| Formula | Space group | Case | Theory | Result |
|---|---|---|---|---|
| TiCo3 intermetallic | C2/m | Hf_Ti defect (site 1 of 2), site fraction 1/9 | vdW-DF2 | density of states within about 0.4 eV of the Fermi energy 1.551 states/eV per atom; spin polarization near E_F -0.29 %; total spin magnetic moment of the cell 0.175 Bohr magnetons; maximum spin magnetic moment on a single atom 0.025 Bohr magnetons |
| PtZn7 intermetallic | Fm-3m | - | DFT-PBEsol | density of states within about 0.4 eV of the Fermi energy 0.254 states/eV per atom |
| Cr3Si-type V3Ge | - | Rh_Ge defect, site fraction 1/8 | optPBE-vdW | density of states within about 0.4 eV of the Fermi energy 1.157 states/eV per atom |
| delafossite PdCoO2 | R-3m | C_i^0 defect, 28 atoms/cell | DFT-HSE06 | density of states within about 0.4 eV of the Fermi energy 0.106 states/eV per atom |